DFT results

a free-standing (0001) film of 6 cation layers cut from layered hexagonal (P63/mmc) GaN, indexed on a 3.3 × 3.3 × 4.7 Å cell, bare; r²SCAN+rVV10 (remark: not checked against measurements); surface stress along the 3.31 Å cell edge (tensile positive) 2.10 N/m; surface stress perpendicular to the 3.31 Å cell edge (tensile positive) 2.10 N/m; absolute value of the shear surface stress τ_xy with x parallel to the 3.31 Å lattice vector 0.01 N/m